Computed values

## intermetallic La2ScIr4Ga3 [#21]
PBEsol results
density of states within about 0.4 eV of the Fermi level: 0.574 states/eV per atom

## Ba2CaLaTe4 [P2/m]
PBEsol+D3(BJ) results
density of states within about 0.4 eV of the Fermi level: 0.364 states/eV per atom

## Ta2BSe2, phosphorus dopant on a selenium site in a sheet, 1 out of 14
TASK results
density of states within about 0.4 eV of the Fermi level: 0.278 states/eV per atom

## lead cadmium sulfide Pb4CdS5 [#87], (0 0 1)-oriented surface, thickness t = 11.7 Å
r²SCAN+rVV10 results
surface energy: 0.33 J/m2